Computed values

hafnium silicate (#141), silver-for-hafnium substitution (Ag_Hf)
functional: r²SCAN
remark: this charge state isn't settled
shortest Ag–O bond length, q = -2: 2.17 angstrom
displacement of Ag from the lattice site in charge state -2: 0.00 angstrom
shortest Ag–O bond length, q = -3: 2.27 angstrom
displacement of Ag from the lattice site in charge state -3: 0.00 angstrom

HfZrO4 (P-1), interstitial Ag, an ordered alloy
functional: r²SCAN
shortest Ag–O bond length, q = +1: 2.13 angstrom
shortest Ag–O bond length, q = -1: 2.13 angstrom